Calculated properties

Mo2SSe3 (P-6m2, hexagonal)
functional: r²SCAN+rVV10
formation energy: -0.82 eV atom⁻¹

GaAlSe3 (gallium aluminum selenide) (C2/m, monoclinic)
functional: HSE06@PBE
calculated minimum direct band gap: 1.084 eV

W4SeS7 (Cm, monoclinic), (100) biaxial strain, ε = -2.4%
functional: PBE+D3(BJ)
calculated minimum direct band gap: 1.279 eV

LaNdO3 (lanthanum neodymium oxide) (P3m1, trigonal)
functional: rSCAN
total magnetic moment per atom: 0.60 Bohr magnetons per atom